First-principles data

Task: estimate the HSE06 result for the (1 1 1) facet of Rb₂PdF₆ (Fm3̄m) (9.9-Å-thick slab).
Answer: ionization potential (IP) 8.64 eV

Q: What does r2SCAN+D3(BJ)-ATM give for the (1 0 0) facet of Rb₂TiCl₄Br₂ (I4/mmm) (14.3-Å-thick slab)?
A: The ionization potential (IP) is 7.02 eV.

Task: estimate the PBEsol result for the (1 0 0) facet of silver thioarsenate (Ag₃AsS₄) (Pmn2₁) (3.9-Å-thick slab).
Answer: ionization potential (IP) 5.51 eV

Q: What does EV93 give for the (010) surface of La4N2O3 (C2/m) (5.5 Å film)?
A: The ionization potential (IP) is 2.51 eV.

Q: What does PBEsol+U give for the (1 0 0) facet of MgZn₂S₃ (Cmc2₁) (5.8-Å-thick slab)?
A: The ionization potential (IP) is 6.64 eV.

Q: What does PBEsol+D3(BJ) give for the (101̄0) facet of β-calcium nitride (7.1-Å-thick slab)?
A: The ionization potential (IP) is 2.17 eV.

Q: What does PBEsol give for a thin (112̄0)-oriented layer of Rb₂K₂BeAs₂ (~8 Å thick, indexed on the ordered crystal's axes, outermost Be replaced by Fe)?
A: The ionization potential (IP) is 2.62 eV.

Q: What does HSE06 give for a neutral O vacancy (next to 1 Mg and 2 Si) in a sheet of MgSnSi2O6 (30-atom cell) (remark: doubtful)?
A: The ionization potential (IP) is 3.66 eV.

Task: estimate the PBEsol result for the (112̄0) facet of ordered In₀.₅Al₀.₅P₀.₅Sb₀.₅ (P3m1) (6.4-Å-thick slab).
Answer: ionization potential (IP) 5.15 eV

Task: estimate the r2SCAN+D3(BJ) result for the (0001) facet of cadmium oxide (CdO) (P6₃/m) (7.4-Å-thick slab).
Answer: ionization potential (IP) 5.89 eV

Q: What does PBEsol give for the (0 1 0) facet of Ga₂AlB₂As₅ (Cm) (5.6-Å-thick slab)?
A: The ionization potential (IP) is 5.19 eV.

Task: estimate the HSE06 result for the (112̄0) facet of CaNiO₃ (R3̄c) (10.6-Å-thick slab).
Answer: ionization potential (IP) 7.45 eV

Q: What does HISS give for the (010) surface of K2Li3Br5 (C2/m) (8.4 Å film)?
A: The ionization potential (IP) is 7.49 eV.

Q: What does HSEsol give for the (0 1 0) facet of CaAuBiSe₃ (P2₁/m) (8.1-Å-thick slab)?
A: The ionization potential (IP) is 5.52 eV.

Task: estimate the r2SCAN result for the (1 1 0) facet of Ca₂AuBi (Fm3̄m) (10.6-Å-thick slab).
Answer: ionization potential (IP) 3.35 eV

Q: What does r2SCAN give for the (0 1 0) facet of ordered Cd₀.₅Zn₀.₅O (Cmc2₁) (6.3-Å-thick slab)?
A: The ionization potential (IP) is 5.62 eV.

Q: What does r2SCAN+rVV10 give for the (1 0 0) facet of sodium iodate (NaIO₃) (Pnma) (9.6-Å-thick slab)?
A: The ionization potential (IP) is 7.30 eV.

Task: estimate the BEEF-vdW result for the (100) surface of K2Sn3Te5 (C2/m) (13.6 Å film).
Answer: ionization potential (IP) 4.04 eV

Task: estimate the HISS result for the (1 0 0) facet of ordered Rb₀.₅Li₀.₅Br (P4/nmm) (10.0-Å-thick slab).
Answer: ionization potential (IP) 7.47 eV

Task: estimate the r2SCAN result for a 2D sheet of LiCrBr₄.
Answer: ionization potential (IP) 6.72 eV

Task: estimate the LDA result for the (1 0 0) facet of SrTe₃ (P4̄2₁m) (7.8-Å-thick slab).
Answer: ionization potential (IP) 5.42 eV

Task: estimate the PBEsol result for the (1 1 0) facet of aluminum vanadate (AlVO₄) (Cmcm) (4.5-Å-thick slab).
Answer: ionization potential (IP) 8.22 eV

Q: What does HSE06 give for the (112̄0) facet of ordered Hg₀.₄Zn₀.₆Se₀.₆Te₀.₄ (R3m) (4.2-Å-thick slab)?
A: The ionization potential (IP) is 6.01 eV.

Task: estimate the HSE06 result for the (1 0 0) facet of ordered Cd₀.₂Zn₀.₈S (Imm2) (3.8-Å-thick slab).
Answer: ionization potential (IP) 6.79 eV